At the HSE06 + spin-orbit coupling level, electrons in CuHg₂AlSe₄ [I-4, No. 82] shows a Seebeck coefficient S at T = 600 K and doping concentration 1e+18 cm⁻³ of -283 μV K⁻¹ and a Seebeck coefficient S at T = 600 K and doping concentration 1e+19 cm⁻³ of -119 μV K⁻¹.
According to HSE06 + spin-orbit coupling, electrons in CaAgP3O9 [P-1] has a Seebeck coefficient S at T = 600 K and doping concentration 1e+18 cm⁻³ of -519 μV K⁻¹, a Seebeck coefficient S at T = 600 K and doping concentration 1e+19 cm⁻³ of -322 μV K⁻¹, a Seebeck coefficient S at T = 600 K and doping concentration 1e+20 cm⁻³ of -143 μV K⁻¹ and a Seebeck coefficient S at T = 600 K and doping concentration 1e+21 cm⁻³ of -33 μV K⁻¹.